Computed values

Crystal; Symmetry; Case; Method; Result
Sm2BiO2 (103); I4/mmm, tetragonal; -; r2SCAN+rVV10; work function φ 3.61 eV
BeGeAs2; I-42d, tetragonal; -; r2SCAN+rVV10; "conduction-band density of states effective mass 0.55 m_0; hole density-of-states effective mass 0.91 m_0; smallest splitting between the lowest and next conduction bands near the conduction band minimum 0.00 eV; m*_e along the lightest axis 0.30 m_0; maximum directional electron effective mass 0.60 m_0; magnitude of the exchange splitting of the conduction band edge 0.00 eV"
Sc2BC2; I4/mmm, tetragonal; -; r²SCAN; ΔE_f -0.70 eV atom⁻¹
Ca2TmCu6Ge6; Fmmm, orthorhombic; -; r²SCAN; V/N 16.9 Å³ per atom
pyrochlore Gd2Ru2O7; -; neutral oxygen-site vacancy; r²SCAN; net moment change per monovacancy (ΔM_vac) 0.00 Bohr magnetons
Ca2CdO3; Cmcm, orthorhombic; -; HSE; "theoretical minimum direct energy gap 3.60 eV; theoretical band gap with SOC 3.07 eV; ρ_calc 4.16 g/cm^3; energy relative to the most stable decomposition products 58 meV per atom"
InAlO2; R-3m; -; r2SCAN+rVV10; V/N 11.6 Å³ per atom
Bi4SeS2; R-3m, rhombohedral; -; r2SCAN+D4; V/N 29.4 Å³ per atom